1. MgSiO$_{3}$ glass, reaction Mg-O + HF → Mg-F + H-O of one molecule with one Mg-O bond, at one 2.02 Å bond picked for a low product, with the attacked Mg bonded to 5 O, and the leaving O to 1 Si and 2 Mg at angles of 91° and 137° to the bond, with the molecule beside it, before it reacts: r2SCAN+rVV10 (remark: a learned potential made the glass; other bonds change too) Bader charge on Mg at the site of attack 1.73 e, q$_{Bader}$(leaving O) -1.63 e, net Bader charge on the reacting molecule's F -0.82 e, q$_{Bader}$(transferred H) 0.69 e
2. EtNH2 adsorbed on Si(100)-(2×1), with one Cl on each dimer atom, associative (non-dissociative) adsorption at 0.85 nm⁻²: r2SCAN+rVV10 sum of the net atomic Bader charges over the adsorbate 0.04 e, vacuum energy level shift on adsorption -0.93 eV
3. a free-standing (-101) film of 8 cation layers cut from monoclinic (P21/c) HfO2, with 3 × (O added as a peroxide) on each face per 35 Å² cell: one-shot HSE06 on r2SCAN+rVV10 orbitals and geometries (remark: not checked against measurements) surface formation energy (mean of both faces, relative to the crystal and free O2 at 0 K) 2.34 J m⁻², E$_{rel}$ w.r.t. monoclinic P21/c bulk and O$_{2}$(g) at 0 K 634.4 meV per cation, adsorption energy per O atom as peroxide, relative to the bare film and O$_{2}$ (negative if favorable) 0.629 eV, shift in bulk-based ionization potential from the bare-slab value (averaged over both surfaces) 1.41 eV
4. Ru(0001) (clean surface), reaction C7H5O* + H2O → benzaldehyde + OH* at a full inhibitor layer of benzaldehyde (bound by benzaldehyde → C7H5O* + ½ H2; 2.5 per nm²), lateral cell area 1.57 nm², under 10 Pa of gas: transition-state theory on rev-vdW-DF2//r2SCAN+rVV10 (remark: r2SCAN+rVV10 missed its lab check on layers' densities and losses; includes a rearrangement of the surface; with estimated vibrations) log10 of the first-order rate constant for reaction of the adsorbed species, in s⁻¹, at 250 °C 2.4
5. polar orthorhombic (Pca21) Hf0.5Zr0.5O2 with Ce on 6.25% of the cation sites, clamped to the polar phase's (111) plane at -2% biaxial strain, in its own lowest orientation, one quasi-random Hf15Zr15Ce2O64 cell: r2SCAN+rVV10 (remark: not checked against measurements) shortest pseudocubic lattice parameter 5.044 Å, second-longest pseudocubic lattice parameter 5.060 Å, largest pseudocubic lattice parameter 5.218 Å
6. the gas-phase ligand exchange SiH2I2 + SiH3N(CH3)2 → SiHI2N(CH3)2 + SiH4: transition-state theory with Eckart tunneling on CCSD(T)//ωB97X-D3(BJ) (remark: not checked against measurements; part of the path wasn't followed, so the barrier may be higher; its basis overbinds saddles with such heavy atoms, so the barrier is probably too low) log10 k at 100 °C (high-pressure limit, k in cm³ molecule⁻¹ s⁻¹) -26.5, log10 k at 200 °C (high-pressure limit, k in cm³ molecule⁻¹ s⁻¹) -24.3, log10 k at 300 °C (high-pressure limit, k in cm³ molecule⁻¹ s⁻¹) -22.8, log10 k at 400 °C (high-pressure limit, k in cm³ molecule⁻¹ s⁻¹) -21.8
7. substitutional F on the O site in amorphous Ga-Zn-O (Ga:Zn = 1:1), at an O site with original bond lengths of 1.83 and 1.84 Å (Ga–O) and 1.98 Å (Zn–O), E$_{F}$ at the CBM, relative to ½F$_{2}$ and ½O$_{2}$: HSE06 (relaxed in HSE06) (remark: a learned potential made the glass; not checked against measurements; one site in one model) formation energy of the defect in the +1 charge state 0.61 eV, formation energy of the defect in the -1 charge state 0.77 eV
8. a-InGaZnO$_{4}$ at a low density of 5.24 g/cm³, O atom (bonded to 3 In and 1 Zn; 3.27 Å from the defect) at interstitial H (charge +1; as a hydroxyl; nearest metals In at 2.6 Å, In at 2.7 Å, In at 2.7 Å, Zn at 2.7 Å and Zn at 3.6 Å): HSE06 on r2SCAN geometries (remark: such values missed their lab check; a learned potential made the glass) ¹⁷O QCC (C_Q) -2.30 MHz
9. Li2MgIn (Fm-3m): TASK (remark: not checked against measurements) total Fermi surface area, summed over both spins 24.4 Å⁻², average Fermi velocity 11.3 ×10⁵ m/s, density of states at the Fermi level 0.256 states/(eV atom)
10. gas-phase dissociation Ru(Me-amd)2(CO)⁺ → Ru(Me-amd)(CO)⁺ + Me-amd, Me-amd: N,N'-dimethylacetamidinato: ωB97M-V//ωB97X-D3(BJ) (remark: not checked against measurements) energy of dissociation at 0 K 3.55 eV
11. AlN glass, reaction Al-N + H2 → Al-H + H-N of one molecule with one Al-N bond, for one 1.9 Å bond chosen as representative, with 4 N around the Al under attack and 4 Al around the leaving N, at 112°, 116° and 121° to the bond: r2SCAN+rVV10 (remark: a learned potential made the glass; the attacked bond doesn't fully break) zero-point correction to E$_{TS}$, with the free gas and the empty glass as reference 0.12 eV
12. the aqueous cleavage of the Sb-O bond of Sb(OH)2-OSb(OH)2 (a cluster model of the native oxide of a III-V compound of Sb) by acid hydrolysis with H3O⁺, 3 further explicit waters, etchant at 1 mol/L, associative path: r2SCAN-D4/SMD//B3LYP-D4 (remark: this method missed its lab check; no saddle was found, so a constrained structure stands in for it; in ωB97M-V/SMD it lies below a neighboring minimum, so is no barrier from that side; probably too high, as the hydronium must stay beside the bond) ΔG(isolated reactants → Sb–O cleavage TS4) at 25 °C 12.0 kJ mol⁻¹
13. gaseous Pt(CO)2(NH3), name: amminedicarbonylplatinum: B2GP-PLYP-D3(BJ)//ωB97X-D3(BJ) (remark: not checked against measurements) vertical ionization potential 8.55 eV, adiabatic IP 7.60 eV, adiabatic EA with the anion optimized to a complex of weakly interacting fragments 0.61 eV, vertical detachment energy of the anion (weakly bound fragments) 1.13 eV
14. free pair of neutral beryllium and arsenic atoms, lowest electronic state found, relative to the separated-atom limit: scalar-relativistic LDA (remark: not checked against measurements) E$_{int}$ at R = 1.4 Å 3.803 eV, E$_{int}$ at R = 1.5 Å 1.383 eV, E$_{int}$ at R = 1.6 Å -0.191 eV, E$_{int}$ at R = 1.8 Å -1.698 eV, E$_{int}$ at R = 2 Å -1.983 eV
15. wet-etch step in which aqueous H$_{2}$F$_{3}$⁻ breaks the Si-O bond of the SiO$_{2}$ cluster model Si(OH)$_{3}$-OSiH$_{3}$, with 3 extra explicit water molecules and 1 M etchant, via an associative route: ωB97M-V/C-PCM//B3LYP-D4 (remark: this method missed its lab check) ΔG of the reactant complex vs. separated reactants (25 °C) 18.9 kJ mol⁻¹, ΔG$_{TS1}$ referenced to the separate reactants (Si–F bond making and H transfer, T = 25 °C) 48.2 kJ mol⁻¹, relative Gibbs energy of intermediate 1 (adduct, 25 °C, separated reactants = 0) 30.3 kJ mol⁻¹, Gibbs energy ΔG of transition state 2 (transfer of hydrogen) relative to the infinitely separated reactants at 25 °C 37.8 kJ mol⁻¹, ΔG(IM2) relative to isolated reactants (adduct, T = 25 °C) 32.7 kJ mol⁻¹, Gibbs free energy of TS3 (H transfer) relative to the separated reactants at 25 °C 44.3 kJ mol⁻¹
16. gaseous GeHI, name: iodogermylene: ωB97M-V without VV10//ωB97X-D3(BJ) permanent dipole moment (PDM) 1.71 D